Computed values

Si_P at the In core of the 90° Shockley partial dislocation in indium phosphide (space group No. 216) (Burgers vector 1/6⟨112⟩, line along ⟨110⟩, glide plane (111), core structure: glide set, with the double-period reconstruction, one defect per 16.7 Å of line) was studied in HSE06 on r2SCAN geometries (remark: not checked against measurements; includes the potential of a charged line, which depends on the cell), where its +1/-1 charge-state transition energy at the dislocation core, referenced to the bulk valence band edge equals 1.09 eV. Ge_Al at the Sb core of the 90° Shockley partial dislocation in aluminum antimonide (space group No. 216) (Burgers vector 1/6⟨112⟩, line along ⟨110⟩, glide plane (111), core structure: glide set, with the double-period reconstruction, one defect per 17.5 Å of line) was studied in DFT (r2SCAN) (remark: not checked against measurements), where its ε(+1/0) − E_VBM in the bulk equals 0.94 eV and its ε(0/-1) − E_VBM in the bulk equals 1.29 eV. Na_i at the Cd-terminated core of the 30° Shockley partial in cadmium telluride (space group No. 216) (Burgers vector 1/6⟨112⟩, line along ⟨110⟩, glide plane (111), core structure: glide set, unreconstructed, one defect per 18.5 Å of line) was studied in HSE06 on r2SCAN geometries (remark: not checked against measurements; includes the potential of a charged line, which depends on the cell), where its +1/-1 charge-state transition energy at the dislocation core, referenced to the bulk valence band edge equals 1.17 eV. Interstitial C at the C core of the basal 90° Shockley partial in SiC (space group P63mc) (4H polytype, Burgers vector 1/3⟨1-100⟩, line along ⟨11-20⟩, glide plane (0001), core structure: glide set, with the single-period reconstruction, one defect per 12.3 Å of line) was studied in DFT (r2SCAN) (remark: not checked against measurements), where its 0/-1 charge-state transition energy at the dislocation core, referenced to the bulk valence band edge equals 1.81 eV, its ε(+2/+1) − E_VBM in the bulk equals 0.63 eV, its ε(+1/0) − E_VBM in the bulk equals 1.13 eV, its ε(0/-1) − E_VBM in the bulk equals 2.22 eV and its ε(-1/-2) − E_VBM in the bulk equals 2.32 eV. Within HSE06 on r2SCAN geometries, V_C at the core of an interstitial Frank partial dislocation in carbon (space group No. 227) (Burgers vector 1/3⟨111⟩, line along ⟨110⟩, fault plane (111), core structure: 5/7 ring, with every atom fourfold, one defect per 10.1 Å of line) (remark: not checked against measurements) is found to have an ε(-1/-2) − E_VBM in the bulk of 4.81 eV. Nickel on the gallium site at the undissociated screw dislocation in gallium arsenide (space group No. 216) (Burgers vector 1/2⟨110⟩, line along ⟨110⟩, core structure: glide set, reconstructed with a double period, one defect per 16.0 Å of line) was studied in DFT (r2SCAN) (remark: not checked against measurements), where its 0/-1 charge-state transition energy at the dislocation core, referenced to the bulk valence band edge equals 0.34 eV, its -1/-2 charge-state transition energy at the dislocation core, referenced to the bulk valence band edge equals 0.74 eV and its ε(0/-1) − E_VBM in the bulk equals 0.29 eV. Interstitial Na at the perfect screw dislocation in zinc telluride (space group No. 216) (Burgers vector 1/2⟨110⟩, line along ⟨110⟩, lowest core structure found, one defect per 17.3 Å of line) was studied in DFT (r2SCAN) (remark: not checked against measurements), where its +2/+1 charge-state transition energy at the dislocation core, referenced to the bulk valence band edge equals 0.27 eV and its +1/-1 charge-state transition energy at the dislocation core, referenced to the bulk valence band edge equals 1.09 eV. Arsenic on the gallium site at the undissociated screw dislocation in gallium phosphide (space group No. 216) (Burgers vector 1/2⟨110⟩, line along ⟨110⟩, core structure: glide set, reconstructed with a double period, one defect per 15.4 Å of line) was studied in DFT (r2SCAN) (remark: not checked against measurements), where its +2/+1 charge-state transition energy at the dislocation core, referenced to the bulk valence band edge equals 0.65 eV, its +1/0 charge-state transition energy at the dislocation core, referenced to the bulk valence band edge equals 0.67 eV, its 0/-2 charge-state transition energy at the dislocation core, referenced to the bulk valence band edge equals 1.07 eV, its ε(+2/+1) − E_VBM in the bulk equals 0.43 eV and its ε(+1/0) − E_VBM in the bulk equals 0.87 eV. Within DFT (r2SCAN), Si_As substitutional defect at a 30° Shockley partial with As core in aluminum arsenide (space group No. 216) (Burgers vector 1/6⟨112⟩, line along ⟨110⟩, glide plane (111), core structure: glide set, with its core atoms paired along the line, one defect per 16.1 Å of line) (remark: not checked against measurements) is found to have an ε(0/-1) − E_VBM in the bulk of 0.19 eV. Within DFT (r2SCAN), F interstitial at a threading edge dislocation in gallium nitride (space group No. 186) (Burgers vector 1/3⟨11-20⟩, line along [0001], glide plane (1-100), core structure: 8 ring, one defect per 10.4 Å of line) (remark: not checked against measurements) is found to have a 0/-1 charge-state transition energy at the dislocation core, referenced to the bulk valence band edge of 0.82 eV, an ε(+3/+2) − E_VBM in the bulk of 0.02 eV and an ε(+2/-1) − E_VBM in the bulk of 0.34 eV. Manganese impurity on a silicon site at a pure-edge Lomer dislocation in silicon (space group No. 227) (Burgers vector 1/2⟨110⟩, line along ⟨110⟩, glide plane (001), core structure: 5/7 ring, one defect per 15.4 Å of line) was studied in DFT (r2SCAN) (remark: not checked against measurements; the crystal between the cell's cores is strongly sheared), where its ε(+1/0) − E_VBM in the bulk equals 0.17 eV and its ε(0/-1) − E_VBM in the bulk equals 0.51 eV.